Calculations on LaY2Al (No. 123) with r²SCAN yield a first-neighbor distance r(Y–Al) of 3.16 Å and a d_NN(La–La) of 3.65 Å. Calculations on CuF (I41/amd) with r²SCAN yield a first-neighbor distance r(Cu–F) of 1.85 Å. Calculations on C6H7BrO4 (P21) with r2SCAN+rVV10 yield a first-neighbor distance r(C–H) of 1.09 Å, a first-neighbor distance r(C–O) of 1.20 Å and a first-neighbor distance r(C–Br) of 2.03 Å. With r²SCAN, we obtain for YTiMnGe2 (I-4m2) a d_NN(Ge–Ge) of 2.53 Å, a first-neighbor distance r(Mn–Ge) of 2.57 Å, a first-neighbor distance r(Ti–Ge) of 2.57 Å and a first-neighbor distance r(Y–Ge) of 3.12 Å. Calculations on Cr4PuS8 (No. 166) with r²SCAN yield a first-neighbor distance r(Cr–S) of 2.39 Å and a first-neighbor distance r(Pu–S) of 2.69 Å. Calculations on RaCuAmS3 (No. 63) with r²SCAN yield a first-neighbor distance r(Cu–S) of 2.33 Å, a first-neighbor distance r(Am–S) of 2.74 Å and a first-neighbor distance r(Ra–S) of 3.27 Å. With r²SCAN, we obtain for VNiAl2 (P4/mmm) a first-neighbor distance r(Ni–Al) of 2.47 Å and a d_NN(V–V) of 2.74 Å. Calculations on NaTl(BF4)2 (No. 147) with r²SCAN yield a first-neighbor distance r(B–F) of 1.40 Å, a first-neighbor distance r(Na–F) of 2.27 Å and a first-neighbor distance r(Tl–F) of 3.01 Å.